Computed values

At the r²SCAN+U level, the (101) surface of Ba2YFe3O8 in P4/mmm (ending in half a plane of O over O and BaFe) shows a surface energy γ of 1.13 J m-2.

At the r²SCAN with HSE06 band edges level, H vacancy in Li4CaB10O16(OH)4 in Pnc2 (site 4c at 0.32 0.12 0.36, in the growth that favours it most) (remark: further charges may be stable) shows a defect formation energy at the valence band maximum (q = 0) of 1.75 eV and a defect formation energy at the valence band maximum (q = -1) of 3.82 eV.

According to r2SCAN, the (10-10) Hf2InN surface in P6_3/mmc (In (out of Hf2In) termination above 2 Hf (out of Hf2In) and 2 N) has a surface energy γ of 1.52 J m-2.

At the r2SCAN level, the (001) BiMnS2Cl surface in Pnma (Mn termination above S) shows a surface energy γ of 0.52 J m-2.

At the r2SCAN level, the (001) BaMgZn2Al surface in I-4m2 (Ba termination above Zn) shows a work function φ of 2.27 eV.

At the r²SCAN with HSE06 band edges level, the v(Ti) defect in rhombohedral BaTiO3 (in the growth that favours it most) shows a formation energy (EF = Eg/2) of 1.63 eV.

At the r²SCAN with HSE06 band edges level, Ta on Li's site in Li7TaO6 in R3 (site 3a at 0 0 0) shows a zero-phonon line for hole capture in charge state +3 of 3.29 eV, a lattice relaxation energy for hole capture by the +3 charge state of 1.23 eV, a mean phonon energy ħω for hole capture at q = +3 of 75 meV, a lower limit of the Huang-Rhys parameter for hole capture at q = +3 of 16.4, a classical nonradiative hole-trapping barrier (defect charge +3 before capture) of 0.86 eV and an emission maximum assuming radiative hole capture by a center of charge +3 of 2.06 eV.

At the r2SCAN level, the (101) La6Co13Sn surface in I4/mcm (La termination above Co and LaCo and, on the other side, Co termination above La, Co and Co) shows a γ_avg of 1.43 J m-2 and an average isotropic surface stress (positive = tensile) of 1.0 N/m.